Simulation summary

Mg$_{2}$Hg$_{2}$STe$_{3}$ (Pm, No. 6) by DFT (LDA) (remark: doubtful: the gap is so narrow that the bands may be inverted) => hole effective mass (harmonic mean over directions) 0.146 mₑ
purple plague (AuAl$_{2}$) (Fm$\bar{3}$m, No. 225), cadmium at the gold position, 1 in 8 by PET-OMat-S (machine-learned potential) => energy of substitution 1.97 eV
hcp Ag (P63/mmc), Pd substituting for Ag, 1 in 36 by DFT (r2SCAN) => density of states within about 0.4 eV of the Fermi energy 0.281 states/eV per atom
RhCo$_{2}$Pt (P4/mmm, No. 123), neutral rhodium vacancy, 32-atom cell, from the pure elements by MACE-MPA-0 (machine-learned potential) => defect formation enthalpy ΔH$_{f}$ 1.62 eV
FeNi6 (Immm) by SevenNet-0 (machine-learned potential) => bulk modulus 184 GPa
C40 TaGe$_{2}$, (0001) surface, 9.0 Å film by DFT (PBEsol) => work function 4.39 eV
Sc$_{8}$C$_{3}$Se$_{4}$O (R$\bar{3}$m, No. 166), sulfur at the selenium position (site 1 of 2), 1 in 8 by DFT (LDA) => density of states within about 0.4 eV of the Fermi energy 0.287 states/eV per atom
Cu$_{3}$TaS$_{3}$Te (R3m, No. 160), neutral interstitial oxygen, 32-atom cell, from the pure elements by DFT (r2SCAN) => defect formation enthalpy ΔH$_{f}$ -0.71 eV